r²SCAN predicts that Al4As3Sb (Cm) has an atomic volume of 24.4 Å3/atom.

GLLB-SC predicts that wurtzite ZnSe (P63mc) has a theoretical band gap of 2.41 eV. In experiments on it, the band gap is 2.8 eV (wurtzite, 300 K, direct).

GGA-PBEsol predicts that a neutral mercury monovacancy (site 1 of 3) in orthorhombic MgHg$_{3}$ZnTe$_{5}$ (Imm2, No. 44) (30-site supercell) (remark: doubtful) has a total spin magnetic moment of the cell of 0.348 μ_B and a largest on-site spin moment of 0.040 μ_B.

r²SCAN gives the (010) surface of ScInN2 (C2/m) (8.1 Å film) an electron affinity of 4.07 eV.